DFT results

Crystal  Space group  System  Method  Remark  Result
titanium monocarbide  #225  solute Au atoms, rich limits from the elemental reference phases or the onset of spontaneous vacancy formation, neglecting secondary compound phases  PBEsol on r²SCAN geometries  the same calculation in r2SCAN missed its lab check  equilibrium activation energy for diffusion by the C vacancy mechanism, relative to its most stable site (Ti-rich limit) 2.92 eV; Q (V_C mechanism, equilibrium, C-rich, from the most stable site) 3.59 eV
tantalum monocarbide  #225  solute Zn atoms, rich limits from the elemental reference phases or the onset of spontaneous vacancy formation, neglecting secondary compound phases  RPBE on r²SCAN geometries  the same calculation in r2SCAN missed its lab check  equilibrium activation energy for diffusion by the C vacancy mechanism, relative to its most stable site (Ta-rich limit) 4.03 eV; Q (V_C mechanism, equilibrium, C-rich, from the most stable site) 5.28 eV
molybdenum monocarbide  #187  solute Ru atoms, rich limits from the elemental reference phases or the onset of spontaneous vacancy formation, neglecting secondary compound phases  RPBE on r²SCAN geometries  the same calculation in r2SCAN missed its lab check; may not be converged with the cell's size; this route is in doubt  equilibrium activation energy for diffusion by the C vacancy mechanism, relative to its most stable site (Mo-rich limit) 8.40 eV; Q (V_C mechanism, equilibrium, C-rich, from the most stable site) 9.51 eV